First-principles data

Task: estimate the PBE result for a (110)-oriented antifluorite sodium selenide surface (9.7 Å thick layer).
Answer: average nearest-neighbor distance ⟨dNN⟩ 2.893 angstrom, film thickness measured between the outermost atomic centers 7.103 angstrom and shortest interatomic distance 2.876 angstrom